DFT results

CuAs₃O₈ (space group No. 12) | hybrid DFT (HSE06) (remark: doubtful: it relaxed to a cell whose proportions differ from the given one's by over 8%) | calculated largest Eg near the Fermi energy 1.587 eV | calculated occupied-unoccupied gap 1.587 eV
TaW2Mo2 (space group R-3m), (0001) surface, 4.6 Å film | HSE03 | density of states within about 0.2 eV of the Fermi energy 0.987 states/eV per atom
CaGe₂P₂ (space group No. 166), ultrathin sheet, 2 ML | DFT-LDA (remark: doubtful) | work function φ 4.08 eV
WPd4 (space group R-3m), (10-11) surface, 4.8 Å film | DFT (PBEsol) | density of states within about 0.2 eV of the Fermi energy 1.316 states/eV per atom